Calculated properties

revTPSS run on tetragonal trinickel phosphide finished: heat of formation = -0.47 eV/atom [measured: formation enthalpy = -52.57 kcal/mol, or -0.5699 eV/atom (298 K)]
r2SCAN+D3 run on A15 V3Ir finished: heat of formation = -0.56 eV/atom